[PET-MAD-S 1.6 (machine-learned potential)] LaRu2GeSi (space group I4mm): formation energy = -0.84 eV/atom
[LDA] zinc molybdenum fluoride ZnMoF6 (space group C2/m), 2D form, 1 monolayer (remark: doubtful: it includes the strain energy of another functional's geometry): formation energy = -2.45 eV/atom
[HSE] AgAu3Sb4Te4 (space group Cm) (remark: doubtful: it relaxed to a cell whose proportions differ from the given one's by over 8%): formation energy = -0.04 eV/atom
[GGA-PBEsol] zirconium vanadium antimonide ZrVSb (space group I4/mmm): formation energy = -0.50 eV/atom
[RPA@r2SCAN] titanium chromium silicide Ti5CrSi2 (space group P-4m2): formation energy = -0.34 eV/atom
[PET-OMat-S (machine-learned potential)] Sn3Ge3Se2S2Te2 (space group Cm): formation energy = -0.27 eV/atom
[LDA] wurtzite cadmium(II) oxide: formation energy = -1.09 eV/atom [measured: CdO (fcc, Fm-3m): formation enthalpy -258.2 kJ/mol (298 K)]
[GGA-PBEsol] potassium silver arsenide K3Ag3As2 (space group R-3m): formation energy = -0.33 eV/atom
[GGA-PBEsol] Zr3Ru2NiGa3 (space group P-62m): formation energy = -0.65 eV/atom
[PET-OMat-S (machine-learned potential)] CsTl2NbTe3Se (space group Cm): formation energy = -0.59 eV/atom
[r²SCAN] HfTi3C2N2 (space group R3m): formation energy = -1.49 eV/atom
[SevenNet-l3i5 (machine-learned potential)] Y8ZnAl2 intermetallic (space group C2/m) (remark: doubtful: it relaxed to a cell whose proportions differ from the given one's by over 8%): formation energy = -0.22 eV/atom
[optB86b-vdW] Hf6ZnSn2 (space group P-62m) (remark: doubtful: it includes the strain energy of another functional's geometry): formation energy = -0.29 eV/atom
[LDA] YRhBi2 intermetallic (space group P4/nmm) (remark: doubtful: it includes the strain energy of another functional's geometry): formation energy = -0.59 eV/atom
[r2SCAN+rVV10] ZrSnTe10 (space group Amm2): formation energy = -0.23 eV/atom
[r2SCAN+SOC] BaMgAg2In2 intermetallic (space group P-3m1): formation energy = -0.34 eV/atom
[HSE] MnZnCr3AlSe8 (space group R3m): formation energy = -0.94 eV/atom
[r2SCAN+D3(BJ)] W2SeTe3 (space group Pm): formation energy = -0.22 eV/atom
[r2SCAN+rVV10] HfSbTe4 (space group C2/m) (remark: doubtful: it includes the strain energy of another functional's geometry): formation energy = -0.49 eV/atom
[GGA-PBEsol] B4P2AsSb (space group Cm): formation energy = -0.07 eV/atom
[rev-vdW-DF2] tin platinum selenide SnPt2Se6 (space group P-31m): formation energy = -0.37 eV/atom
[GAM] barium indium phosphide BaInP (space group P4/nmm) (remark: doubtful: it includes the strain energy of another functional's geometry): formation energy = -0.39 eV/atom
[MACE-MPA-0 (machine-learned potential)] Al2GeTe (space group I-42d): formation energy = -0.17 eV/atom
[GGA-PBEsol] palladium gold bismuth antimonide Pd3AuBi6Sb2 (space group R-3): formation energy = -0.20 eV/atom